Y3Ni19B10 (20-1) in C2/m, NSP calculation; DFT-r2SCAN; surface energy: 2.30 J/m²
CuGeAsS (010) in Pmn21; DFT-r2SCAN; surface energy: 0.41 J/m²
Sc4Mg3Cu in Im-3m, (111) surface; DFT-r2SCAN; surface energy: 1.13 J/m²
BaNd2S4 (101) in Pnma; r2SCAN+rVV10; surface energy: 0.80 J/m²
La4Ir in I41/amd, (103) surface; DFT-r2SCAN; surface energy: 0.77 J/m²
Zr7O11N2 in P1, (2-11) surface; DFT-r2SCAN; surface energy: 1.20 J/m²
NbRh (110) in P2/m; DFT-r2SCAN; surface energy: 2.38 J/m²
CsBC2F8 (10-1) in P21/m; DFT-r2SCAN; surface energy: 0.08 J/m²